{"formula": "Sb₂S₃ (diantimony trisulfide)", "case": "isolated sheet, under an in-plane biaxial strain of +0.75%", "xc": "optB88-vdW", "hole effective mass (harmonic mean over directions) [m_e]": 1.706}